Calculated properties

MS-PBEl run on TaWB2 (Pm) (remark: doubtful: it includes the strain energy of another functional's geometry) finished: energy of mixing ΔE_mix (reference states: WB and TaB, both in space group Cmcm) = -16.72 meV per atom